Computed values

According to PET-OMat-S (machine-learned potential), Pb2MnHgO4 (P4/mmm) has a volume of 18.6 Å3/atom.
According to DFT (PBE), ordered In0.5Ga1.5O3 (Cm, No. 8) (uniaxially strained by +0.75% along [010]) has a volume of 12.0 Å3/atom.